DFT results

With PBEsol, we obtain for RaMgBiH in P3m1, #156 a Debye temperature from elastic constants of 195.2 K.
With PET-OMat-S (machine-learned potential), we obtain for In2Ga3As5 in Imm2, #44 a Debye temperature from elastic constants of 274.0 K.
With Stillinger-Weber (force field), we obtain for Zn4SSe2Te in Amm2, #38 a Debye temperature from elastic constants of 300.7 K.
With PBEsol, we obtain for Ta3W6NbNi2 in Immm a Debye temperature from elastic constants of 319.5 K.
With r2SCAN, we obtain for MgMoCu2 in P4/mmm, #123 a Debye temperature from elastic constants of 398.9 K.
With PET-OMAD-S (machine-learned potential), we obtain for Sn2Si2CGe3 in Cm, #8 a Debye temperature from elastic constants of 332.2 K.
Calculations on Li2SnSSe2 in Imm2, #44 with LC-ωPBE yield a Debye temperature from elastic constants of 227.8 K.
With PBEsol, we obtain for Sn3Si4 in R-3m a Debye temperature from elastic constants of 337.1 K.
Calculations on magnesium tungstate (MgWO4) in P2_1/c, #14 with PBEsol yield a Debye temperature from elastic constants of 188.6 K.
Calculations on HfSiO4 in P21/m with PBEsol yield a Debye temperature from elastic constants of 483.2 K.
Calculations on TaVMoRu in P4mm, #99 with HSE06 yield a Debye temperature from elastic constants of 441.3 K.
Calculations on MgCd2ZnTe4 in R3m, #160 with PBEsol yield a Debye temperature from elastic constants of 175.3 K.
Calculations on Ba2CrSbO6 in Fm-3m with r2SCAN yield a Debye temperature from elastic constants of 560.1 K.
With PBEsol, we obtain for Y2C3N6 in C2/m a Debye temperature from elastic constants of 511.6 K.
With PBEsol, we obtain for ScTi3 in Cmcm, #63 a Debye temperature from elastic constants of 439.8 K.
With MACE-MPA-0 (machine-learned potential), we obtain for InB3P2Sb2 in C2, #5 a Debye temperature from elastic constants of 291.1 K.
Calculations on Zr2Zn3In in Pmm2 with HSE06 yield a Debye temperature from elastic constants of 388.0 K.
With PBEsol, we obtain for CdInAlSe4 in I-4, #82 a Debye temperature from elastic constants of 201.0 K.
With PBEsol, we obtain for InAl4N5 in I-4, #82 a Debye temperature from elastic constants of 722.5 K.
With PBEsol, we obtain for Sc4In2AlN7 in R3m, #160 a Debye temperature from elastic constants of 704.5 K.
With PBEsol, we obtain for Hf2MnAu in P4/mmm a Debye temperature from elastic constants of 234.9 K.
Calculations on InSnSb in P3m1, #156 with HSEsol yield a Debye temperature from elastic constants of 212.4 K.
Calculations on Sc2Co3Ir3B4 in Cmmm, #65 with PET-OMat-S (machine-learned potential) yield a Debye temperature from elastic constants of 473.0 K.
Calculations on indium monoselenide (InSe) in Pnnm, #58 with PET-OMAD-S (machine-learned potential) yield a Debye temperature from elastic constants of 187.7 K. Measurements on InSe (hexagonal) find a Debye temperature of 190 K.